First-principles data

an O vacancy near the interface of SiO$_{2}$ on the polar faces of GaN (1.1 Å into the amorphous SiO2 from interface 2, the N face, (000-1), of GaN against SiO2, total charge 0, reaction: Si-Si + H2O → Si-OH + H-Si) was studied in HISS + transition-state theory with a kT/h prefactor (remark: one path at one site in one model; the bonds that change differ from those named; not checked against measurements), where its log10 of the zero-point-corrected forward rate per second (at 125 °C) equals -13.9, its log10 of the zero-point-corrected forward rate per second (at 400 °C) equals -2.7, its log10 of the zero-point-corrected reverse rate per second (at 125 °C) equals -11.2 and its log10 of the zero-point-corrected reverse rate per second (at 400 °C) equals -1.1. Within r2SCAN + transition-state theory with a kT/h prefactor, a missing oxygen atom near the interface of o-Hf$_{0.5}$Zr$_{0.5}$O$_{2}$(100) on a-SiO$_{2}$ (5.9 Å into the orthorhombic Hf0.5Zr0.5O2 from interface 1, total charge +2, reaction: H in the O vacancy + H on a nearby anion → the vacancy + H2) (remark: one path at one site in one model; the reactants have a lower arrangement; not checked against measurements) is found to have a log10 of the zero-point-corrected forward rate per second (at 125 °C) of 3.2 and a log10 of the zero-point-corrected forward rate per second (at 400 °C) of 7.4. an O vacancy near the interface of SiO2 on Si0.75Ge0.25(001) strained to Si (2.0 Å into the amorphous SiO2 from interface 1, total charge 0, reaction: Si-Si + HCl → Si-Cl + H-Si) was studied in HISS + transition-state theory with a kT/h prefactor (remark: one path at one site in one model; may include a change elsewhere in the stack; not checked against measurements), where its log10 of the zero-point-corrected forward rate per second (at 125 °C) equals -0.4, its log10 of the zero-point-corrected forward rate per second (at 400 °C) equals 5.2, its log10 of the zero-point-corrected reverse rate per second (at 125 °C) equals -20.7 and its log10 of the zero-point-corrected reverse rate per second (at 400 °C) equals -6.7. a Si dangling bond backed by two Si and one Ge near the interface of the HfO$_{2}$/SiO$_{2}$ stack on Si$_{0.75}$Ge$_{0.25}$(001) strained to Si (0.4 Å into the Si0.75Ge0.25 from interface 1, the upper (001) face of Si0.75Ge0.25 against SiO2, total charge -1, reaction: Si-H + H in a bond of the channel → bare Si + H2) was studied in HSE06 + transition-state theory with a kT/h prefactor (remark: one path at one site in one model; the bonds that change differ from those named; this method missed its lab check), where its log10 of the zero-point-corrected forward rate per second (at 125 °C) equals 0.9, its log10 of the zero-point-corrected forward rate per second (at 400 °C) equals 6.0, its log10 of the zero-point-corrected reverse rate per second (at 125 °C) equals -2.8 and its log10 of the zero-point-corrected reverse rate per second (at 400 °C) equals 3.9. Within HSE06 + transition-state theory with a kT/h prefactor, an O vacancy near the SiO$_{2}$/Si(001) interface (model 3) (0.1 Å into the amorphous SiO2 from interface 1, total charge 0, reaction: Si-Si + NH3 → Si-NH2 + H-Si) (remark: one path at one site in one model; the bonds that change differ from those named; may include a change elsewhere in the stack; not checked against measurements) is found to have a log10 of the zero-point-corrected forward rate per second (at 125 °C) of -7.6, a log10 of the zero-point-corrected forward rate per second (at 400 °C) of 1.0, a log10 of the zero-point-corrected reverse rate per second (at 125 °C) of -13.8 and a log10 of the zero-point-corrected reverse rate per second (at 400 °C) of -2.7. Within r2SCAN + transition-state theory with a kT/h prefactor, an O vacancy near the interface of SiO$_{2}$ on the polar faces of 4H-SiC (3.1 Å into the amorphous SiO2 from interface 1, the Si face, (0001), of 4H-SiC against SiO2, total charge 0, reaction: Si-Si + NH3 → Si-NH2 + H-Si) (remark: one path at one site in one model; the bonds that change differ from those named; an end point may not be fully relaxed; the reactants have a lower arrangement; not checked against measurements) is found to have a log10 of the zero-point-corrected forward rate per second (at 125 °C) of -0.5 and a log10 of the zero-point-corrected forward rate per second (at 400 °C) of 5.2. near-interface V_O, SiO$_{2}$ on Si-strained Si$_{0.5}$Ge$_{0.5}$(001) (0.1 Å into the amorphous SiO2 from interface 1, total charge +1, reaction: among the atoms of Si-H-Si, a step that breaks Si-H and forms Si-Si and O-H) was studied in HISS + transition-state theory with a kT/h prefactor (remark: one path at one site in one model; a more direct path may be much lower; more than one step, with one saddle converged; not checked against measurements), where its log10 of the zero-point-corrected forward rate per second (at 125 °C) equals -12.2, its log10 of the zero-point-corrected forward rate per second (at 400 °C) equals -1.7, its log10 of the zero-point-corrected reverse rate per second (at 125 °C) equals -0.5 and its log10 of the zero-point-corrected reverse rate per second (at 400 °C) equals 5.2. Within r2SCAN + transition-state theory with a kT/h prefactor, a Ge dangling bond (backed by three Ge) near the interface of GeO2 on Ge(001) (0.9 Å into the Ge from interface 1, total charge 0, reaction: Ge• + HCl → Ge-Cl + H) (remark: one path at one site in one model; an end point may not be fully relaxed; may include a change elsewhere in the stack; not checked against measurements) is found to have a log10 of the zero-point-corrected forward rate per second (at 125 °C) of -3.6, a log10 of the zero-point-corrected forward rate per second (at 400 °C) of 3.4, a log10 of the zero-point-corrected reverse rate per second (at 125 °C) of 9.8 and a log10 of the zero-point-corrected reverse rate per second (at 400 °C) of 11.3. missing N atom near the interface of an Al$_{2}$O$_{3}$ film on GaN(0001) (3.5 Å into the GaN from interface 2, the N face, (000-1), of GaN against Al2O3, total charge +2, reaction: H in the N vacancy → the vacancy + H on a nearby anion) was studied in r2SCAN + transition-state theory with a kT/h prefactor (remark: one path at one site in one model; not checked against measurements), where its log10 of the zero-point-corrected forward rate per second (at 125 °C) equals -17.1, its log10 of the zero-point-corrected forward rate per second (at 400 °C) equals -4.6, its log10 of the zero-point-corrected reverse rate per second (at 125 °C) equals -1.4 and its log10 of the zero-point-corrected reverse rate per second (at 400 °C) equals 4.7. a Si dangling bond back-bonded to three Si atoms near the HfSiO$_{4}$/Si(001) interface (0.6 Å into the Si from interface 1, the upper (001) face of Si against HfSiO4, total charge 0, reaction: Si-H → H in one of that atom's back bonds) was studied in r2SCAN + transition-state theory with a kT/h prefactor (remark: one path at one site in one model; the same calculation in HSE06 missed its lab check), where its log10 of the zero-point-corrected forward rate per second (at 125 °C) equals -7.8 and its log10 of the zero-point-corrected forward rate per second (at 400 °C) equals 0.9. Within HISS + transition-state theory with a kT/h prefactor, a Ga dangling bond (backed by three As) near the interface of Al2O3 on In0.5Ga0.5As(110) (1.2 Å into the In0.5Ga0.5As from interface 1, the upper (110) face of In0.5Ga0.5As against Al2O3, total charge 0, reaction: Ga• + H2O → Ga-OH + H) (remark: one path at one site in one model; the released atom ends up bonded, not free; a carrier stays in the bands, so the reacting atoms have another charge; not checked against measurements) is found to have a log10 of the zero-point-corrected forward rate per second (at 125 °C) of 10.8, a log10 of the zero-point-corrected forward rate per second (at 400 °C) of 11.9, a log10 of the zero-point-corrected reverse rate per second (at 125 °C) of -2.2 and a log10 of the zero-point-corrected reverse rate per second (at 400 °C) of 4.2. Within r2SCAN+rVV10 + transition-state theory with a kT/h prefactor, an O vacancy near the interface of SiO$_{2}$ on the polar faces of Al$_{0.25}$Ga$_{0.75}$N (1.1 Å into the amorphous SiO2 from interface 2, the N face, (000-1), of Al0.25Ga0.75N against SiO2, total charge 0, reaction: Si-Si + H2O → Si-OH + H-Si) (remark: one path at one site in one model; the bonds that change differ from those named; an end point may not be fully relaxed; more than one step, with one saddle converged; the reactants have a lower arrangement; not checked against measurements) is found to have a log10 of the zero-point-corrected forward rate per second (at 125 °C) of -7.4 and a log10 of the zero-point-corrected forward rate per second (at 400 °C) of 1.1.